Calculated properties

Crystal & System & Functional & Remark & Result \\
\hline
elementary step SiH$_{3}$CH$_{3}$* → SiH$_{2}$CH$_{3}$* + H* on CoSi(100) (Co/Si termination) precovered with 1.9 cyclopentadienyl (Cp) per nm² & simulation cell of 1.56 nm² in the surface plane & rev-vdW-DF2 & - & Si-H bond length in the transition state (breaking bond) 2.50 Å; ν$_{imag}$ of the transition state (magnitude, slab frozen) 434 cm⁻¹; Bader charge on the adsorbate in the transition state (net) -0.24 e; zero-point energy contribution to the forward activation barrier -0.08 eV \\
near-interface O vacancy in GeO$_{2}$/Ge(110) & z = 0.6 Å into a-GeO$_{2}$ (z = 0 at interface 1), bonding neighbors: 2 Ge & HSE06 & one site in one model & net spin polarization N↑ − N↓ in charge state +1 1 Bohr magnetons; shortest distance between Ge atoms on opposite sides of the vacancy, charge state +1 4.17 Å; largest Hirshfeld-projected spin on any one atom, an Ge atom, charge state +1 0.50 Bohr magnetons \\